First-principles data

compound & symmetry & case & functional & remark & result & experiment \\
\hline
BaCaZnNSb & P21/m & - & r2SCANh & - & calculated band gap 1.08 eV & - \\
GaAlSe3 & - & Ge substituting for Ga in a sheet, 1 in 6 & BEEF-vdW & doubtful & ionization energy 5.32 eV & - \\
orthorhombic iron distannide & Fmmm, #69 & arsenic incorporated on the iron sublattice (As$_{Fe}$), 1 out of 12 & r²SCAN & - & lattice constant a 5.331 Å; lattice constant b 9.420 Å; lattice constant c 9.496 Å; mean distance from the doped site to its 10 nearest neighbours 2.914 Å; change in volume per atom 3.321 % & - \\
rhombohedral CrWN$_2$(11$\bar{2}$0) slab & R3m, #160 & 7.1 Å thick & r²SCAN & not the ground state & work function 4.51 eV & - \\
monoclinic Ti$_5$Ta$_3$C$_4$ & Cm, #8 & silicon incorporated on the carbon sublattice (Si$_{C}$) (next to 2 Ta and 4 Ti), 1 out of 8 & MS1 & - & density of states within about 0.4 eV of the Fermi level 0.618 states/eV per atom & - \\
tetragonal FeNiGa$_2$ & P4/mmm, #123 & silicon incorporated on the gallium sublattice (Si$_{Ga}$), 1 out of 16 & SevenNet-l3i5 (machine-learned potential) & - & substitution energy -0.40 eV & - \\
trigonal diindium sulfide(10$\bar{1}$0) slab & P31m, #157 & 5.7 Å thick & PBEsol & - & surface energy 0.34 J/m2 & - \\
orthorhombic CuBiO$_2$ & Immm, #71 & - & HSE06 & - & calculated widest gap near the Fermi level 1.633 eV; calculated gap between filled and empty levels 1.633 eV & - \\
Nb2S3 & C2/m & - & r²SCAN & doubtful: it includes the strain energy of another functional's geometry & formation energy -1.26 eV/atom & - \\
orthorhombic ZrCuGaSe$_3$(010) slab & Cmcm, #63 & 13.4 Å thick & r²SCAN & - & mean distance to the nearest neighbour 2.550 Å; distance between the film's outermost nuclei 12.75 Å; shortest distance between two atoms 2.392 Å & - \\
orthorhombic lanthanum aluminum oxide & Imma, #74 & - & vdW-DF-cx & - & calculated band gap 3.67 eV & LaAlO3 (perovskite, R-3c): band gap 5.6 eV \\
VSnS4 & P2/c & - & rVV10 & without LO-TO splitting & highest zone-center phonon frequency 354 cm-1 & - \\